First-principles data

Formula & Symmetry & System & Functional & Result \\
\hline
LaAu₄ZnAl₂ & R-3m, rhombohedral & Sn(Zn) defect, 1-in-4 replacement & r²SCAN & density of electronic states g(E) within roughly 0.4 eV on either side of the Fermi level 0.384 states/eV per atom \\
InAlTe₃ (001) surface & P2₁/c, monoclinic & thickness t = 11.1 Å & GGA-PBEsol & surface energy per unit area 0.4 J m-2 \\
chalcopyrite CuAlTe₂ & - & Ge(Al) defect, 1-in-8 replacement & GGA-PBEsol & substitution energy 1.4 eV \\
tetragonal ZrO₂ & - & W(Zr) defect, 1-in-8 replacement & r²SCAN & cell parameter a 3.596 Å; unit-cell parameter c 5.162 Å; mean dopant-site bond length (CN = 4) 2.008 Å; per-atom volume change ΔV/V0 -1.613 % \\